Crystal	Case	Theory	Remark	E_B(Ru 3d5/2) (E_F = 0, calibrated to one experimental line) [eV]	XPS chemical shift of Ru 3d5/2 from the substrate component [eV]
Ru(0001)-(2×2) with 0.25 ML of O in hcp sites	surface Ru atom (bonded to 9 Ru, and to Ru of the adsorbate; 1.2 Å below the adsorbate-free surface's top heavy atom) beside reacted (benzene)(1,3-cyclohexadiene)ruthenium (split into C6H8Ru (on O and Ru) and C6H6 (with no bond to the surface)), surface coverage 0.99 nm⁻²	RPBE ΔSCF on r2SCAN+rVV10 geometries	its lab check passed, but had no case like this; other products may be lower	279.71	-0.28